Simulation summary

r2SCAN meta-GGA gives Cu substituting for Si at the coincidence interface of tetragonal MoSi2(110) with Ta-terminated WC-type TaN(0001) (substituting on the most open Si site, one solute atom per 0.71 nm², matched at 4:9 surface cells, rotated by 0.1°, TaN strained by 2.8% and 2.5%) (remark: not checked against measurements; an idealized interface, with no sites tried inside the TaN) an energy change on moving the solute from a substitutional site in bulk MoSi2 to the segregation site of -0.73 eV.

r2SCAN meta-GGA predicts that Ru in place of Mo at the CSL interface of tetragonal MoSi2(110) with β-Si3N4(0001) (solute at the most open of the Mo sites, 0.53 nm² of interface per solute, matching 3:1 surface unit cells, rotated 29.9°, Si3N4 at 3.1% and 2.8% strain) (remark: not checked against measurements; an idealized interface, with no sites tried inside the Si3N4) has an energy change on moving the solute from a substitutional site in bulk MoSi2 to the segregation site of -2.24 eV.

GGA-PBEsol predicts that S substituted for Si at the coincidence heterointerface between (110)-oriented tetragonal MoSi2 and (110)-oriented bcc Ta (one solute atom per 1.06 nm², with Ta strained 1.4% and -3.1% to fit a 3:7 surface-cell match at 24.7° rotation) (remark: not checked against measurements; an idealized interface, with no sites tried inside the Ta) has a min E_seg vs. substitutional solute in bulk MoSi2 (E_seg < 0: segregation favored) of -0.99 eV.

r2SCAN meta-GGA gives C substituting for Si at the coincidence interface of tetragonal MoSi2(110) with N-terminated TiN(111) (substituting for Si 2.0 Å from the interface plane, one solute atom per 0.71 nm², matched at 4:9 surface cells, rotated by 0.1°, TiN strained by 0.9% and 0.6%) (remark: not checked against measurements; an idealized interface, with no sites tried inside the TiN; the solute relaxes over 1 Å off that site) an energy change on moving the solute from a substitutional site in bulk MoSi2 to the segregation site of -1.08 eV.

r2SCAN meta-GGA predicts that B in place of Si at the metastable (non-ground-state) coincidence interface of tetragonal MoSi2(110) with O-terminated α-quartz SiO2(0001) (solute occupying the most compressed Si site, one per 1.59 nm², surface cells matched 9:7, rotated by 19°, SiO2 strained 4.4% and 4%) (remark: not checked against measurements; an idealized interface, with no sites tried inside the SiO2; the partner has distorted; the clean interface may be only metastable; the host has moments that may be an artifact) has an energy change on moving the solute from a substitutional site in bulk MoSi2 to the segregation site of -0.50 eV.

r2SCAN meta-GGA predicts that Mn on the Mo site at the tetragonal MoSi2(110)/Ti(0001) coincidence interface (solute on the most open Mo site, 0.71 nm² per solute atom, 4:9 surface-cell match, 0.1° rotation, Ti strain 2.8% and 2.5%) (remark: not checked against measurements; an idealized interface, with no sites tried inside the Ti) has an energy change on moving the solute from a substitutional site in bulk MoSi2 to the segregation site of -0.69 eV.

r2SCAN meta-GGA gives Mn substituting for Mo at the coincidence interface of tetragonal MoSi2(110) with Si-terminated 3C-SiC(111) (substituting for Mo 1.4 Å from the interface plane, one solute atom per 0.71 nm², matched at 4:9 surface cells, rotated by 0.1°, SiC strained by -2% and -2.3%) (remark: not checked against measurements; an idealized interface, with no sites tried inside the SiC) an energy change on moving the solute from a substitutional site in bulk MoSi2 to the segregation site of -1.23 eV.